First-principles data

| Formula | Space group | Case | Functional | Remark | Result |
|---|---|---|---|---|---|
| AuCuNiSn | F-43m, no. 216 | - | DFT-PBEsol | - | average volume per atom 15.1 Å^3/atom |
| potassium hexachlorostannate | Fm-3m, no. 225 | P = 1 GPa | hybrid DFT (HSE06) | - | computed minimum direct band gap 3.646 eV |
| TaVF | Cm, no. 8 | +3% (001) biaxial strain, out-of-plane dimension fixed | RPBE | - | DOS within ~0.2 eV of EF 0.658 states/eV per atom; avg. Fermi velocity vF 3.195 10⁵ m/s |
| HfVSe4 | Cmmm, no. 65 | +3% uniaxial strain parallel to [100] | DFT-PBEsol | - | lattice parameter a 8.907 Å; b-axis lattice constant 8.824 Å; unit cell dimension c 3.501 Å; crystal density 6.581 g cm⁻³; mean NN distance 2.498 Å; shortest bond length from Hf to its first coordination sphere 2.568 Å |
| NbPtSe2Te2 | P2/m | - | rev-vdW-DF2 | - | crystal density 7.698 g cm⁻³; mean NN distance 2.641 Å; lattice parameter a 6.087 Å; b-axis lattice constant 3.714 Å; unit cell dimension c 6.704 Å; interaxial angle β in the conventional cell 93.74 deg |
| ScGeBiTe4 | - | sheet | DFT-PBEsol | - | reciprocal of the direction-averaged inverse hole effective mass 0.365 m₀ |
| sodium metathioborate | P2_1/c, no. 14 | - | PBE+D3 | doubtful | average electron effective mass 1.01 m₀ |
| Ni3Sn2Bi2 | Cm, no. 8 | P = 9 GPa | DFT-PBEsol | - | lattice parameter a 12.10 Å; b-axis lattice constant 4.021 Å; unit cell dimension c 5.247 Å; crystal density 11.22 g cm⁻³; mean NN distance 2.560 Å; shortest bond length from Bi to its first coordination sphere 2.573 Å |
| MgCd2HgTe4 | Pm, no. 6 | -0.75% uniaxial strain parallel to [010] | DFT-PBEsol | - | reciprocal of the direction-averaged inverse hole effective mass 0.154 m₀; total energy per atom referenced to zero strain 0.260 meV/atom; σ_uniaxial (tensile > 0) -0.294 GPa |
| K2TeBrF6 | Fm-3m, no. 225 | P = 1 GPa | DFT (r2SCAN) | - | lattice parameter a 9.635 Å; crystal density 2.968 g cm⁻³; mean NN distance 2.368 Å; shortest bond length from K to its first coordination sphere 3.431 Å; maximum distance from K to its first-shell neighbors 3.431 Å; ΔV/V0 -5.271 % |
| Sr2PbZrO6 | Fm-3m, no. 225 | - | WC | - | reciprocal of the direction-averaged inverse hole effective mass 1.298 m₀ |
| Sr2Pb2ZrSnTi2O12 | I4mm, no. 107 | -3% equibiaxial strain in (110) | DFT-PBEsol | - | computed band-gap energy 1.87 eV |
| MgZnW2O6 | R3, no. 146 | - | DFT (r2SCAN) | - | heat of formation -2.00 eV per atom |
| BaHfTi2O7 | Imma, no. 74 | P = 16 GPa | optB88-vdW | - | computed minimum direct band gap 2.689 eV |
| Hf3Nb4C3N4 | Cm, no. 8 | +1% uniaxial strain parallel to [010] | DFT-PBEsol | - | average volume per atom 11.2 Å^3/atom |
| HfZrS2Se2 | P3m1, no. 156 | +2.4% equibiaxial strain in (0001) | LDA+SOC | - | computed minimum direct band gap 0.859 eV |
| Sb2Te2Se | - | sheet, +2% in-plane biaxial strain | DFT-PBE | - | ionization potential 5.00 eV |
| MoCu | P4/nmm, no. 129 | - | DFT-PBEsol | - | DOS within ~0.2 eV of EF 0.611 states/eV per atom; avg. Fermi velocity vF 4.149 10⁵ m/s |
| Sr2TiSnO6 | I4/m | +2.4% biaxial strain in the (001) plane, other dimensions held | optB88-vdW | - | total energy per atom referenced to zero strain 15.03 meV/atom; average in-plane stress (tensile positive) 7.357 GPa |
| LiBiCr4O8 | I-4m2 | +2.4% uniaxial strain along [100] | DFT-PBEsol | - | unit cell dimension c 8.233 Å; crystal density 5.897 g cm⁻³; mean NN distance 2.002 Å; shortest bond length from Bi to its first coordination sphere 2.162 Å; maximum distance from Bi to its first-shell neighbors 2.177 Å; average transverse strain -1.043 % |
| Ga3Al3Sb4As2 | Pmm2, no. 25 | - | DFT (r2SCAN) | - | crystal density 4.749 g cm⁻³; mean NN distance 2.576 Å; lattice parameter a 4.246 Å; b-axis lattice constant 4.251 Å; unit cell dimension c 17.96 Å; average distance from the Sb site to its 4 nearest neighbors 2.641 Å |
| hexagonal close-packed rhenium | - | - | WC | - | DOS within ~0.2 eV of EF 0.859 states/eV per atom; avg. Fermi velocity vF 5.479 10⁵ m/s |
| GeSc2Se4 | I-4m2, no. 119 | - | MACE-MPA-0 (machine-learned potential) | - | average volume per atom 23.9 Å^3/atom |
| FeTaP2I2 | P-6m2, no. 187 | +1.6% equibiaxial strain in (0001) | vdW-DF-cx | - | DOS within ~0.2 eV of EF 0.675 states/eV per atom; degree of spin polarisation around EF -38.36 %; highest spin moment of any atom 1.403 Bohr magnetons |